Computed values

Compound & Space group & System & Theory & Remark & Result \\
\hline
silicon carbide & P63mc & oxygen on the carbon sublattice at the C core of a basal 30° Shockley partial, 4H polytype, Burgers vector 1/3⟨1-100⟩, line along ⟨11-20⟩, glide plane (0001), core structure: glide set, with its core atoms paired along the line, one defect per 12.3 Å of line & DFT-r2SCAN & not checked against measurements & Fermi level above the bulk VBM at which the defect at the core changes between charge states +1 and 0 0.97 eV; (+2/+1) transition level above the bulk valence band maximum for the defect in bulk material 1.70 eV; (+1/0) transition level above the bulk valence band maximum for the defect in bulk material 1.97 eV \\
Si & Fd-3m & interstitial B at the Lomer edge dislocation, Burgers vector 1/2⟨110⟩, line along ⟨110⟩, glide plane (001), core structure: 5/7 ring, one defect per 15.4 Å of line & DFT-r2SCAN & not checked against measurements; the crystal between the cell's cores is strongly sheared & Fermi level above the bulk VBM at which the defect at the core changes between charge states 0 and -1 0.26 eV; (+1/-1) transition level above the bulk valence band maximum for the defect in bulk material 0.64 eV \\
gallium(III) arsenide & F-43m & substitutional C on the Ga site at the As-core 90° Shockley partial, Burgers vector 1/6⟨112⟩, line along ⟨110⟩, glide plane (111), core structure: glide set, with the double-period reconstruction, one defect per 16.0 Å of line & DFT-r2SCAN & not checked against measurements & (+1/0) transition level above the bulk valence band maximum for the defect in bulk material 0.85 eV \\
gallium(III) nitride & P63mc & substitutional Si on the Ga site at a pure-edge threading dislocation (b = a), Burgers vector 1/3⟨11-20⟩, line along [0001], glide plane (1-100), core structure: 5/7 ring, one defect per 10.4 Å of line & DFT-r2SCAN & not checked against measurements & Fermi level above the bulk VBM at which the defect at the core changes between charge states +1 and 0 1.19 eV; Fermi level above the bulk VBM at which the defect at the core changes between charge states 0 and -1 1.87 eV \\